{"compound": "GaAlAs2", "space_group": "P3m1", "method": "DFT (PBE)", "volume [Å3/atom]": 23.6}
{"compound": "WMoSe2Te2", "system": "sheet", "method": "HSE03", "computed Eg (direct) [eV]": 0.616}
{"compound": "FeAs2", "space_group": "Pnnm, No. 58", "method": "vdW-DF", "lowest zone-center optical phonon frequency (negative if imaginary) [cm-1]": 124.5}
{"compound": "PbGeSSe", "space_group": "R3m, No. 160", "method": "GW (G₀W₀@PBE)", "computed Eg [eV]": 0.23}